Simulation summary

crystal, space group, system, method, net magnetic moment [μB/atom]
ZnFe2MnN, P4/mmm, +2% (110) biaxial strain, LDA, 0.89